Computed values

HSE06-D3(BJ)//r2SCAN+rVV10 gives the reaction O-H* + Zr(NMe2)4 → O-Zr(NMe2)3* + HNMe2 (Zr(NMe2)4 = tetrakis(dimethylamido)zirconium) on methyl-terminated amorphous SiO2 with residual OH (2.8 Si-CH3 and 1.4 OH per nm²), a model of SiOCH (cell footprint 1.45 nm²) (remark: not checked against measurements; one patch of a glass that a learned potential made; the slab may have a lower form) a reaction energy (from the separated reactants to the adsorbed products) of -2.44 eV, a reaction energy (from the separated reactants to the separated products) of -1.78 eV and a desorption energy of the gaseous product of 0.66 eV.

harmonic transition-state theory on optB88-vdW//rev-vdW-DF2 predicts that the reaction SiCl2I2* → SiCl2I* + I* on Si-terminated CoSi2(111) (remark: the same calculation in rev-vdW-DF2 missed its lab check on barriers) has a log10 of the forward rate constant in s⁻¹ (200 °C) of 8.4, a log10 of the forward rate constant in s⁻¹ (300 °C) of 9.2, a log10 of the forward rate constant in s⁻¹ (400 °C) of 9.8, a log10 of the backward rate constant in s⁻¹ (300 °C, per site at unit coverages) of -1.7 and a log10 of the reaction probability per collision from the gas (300 °C) of -2.3.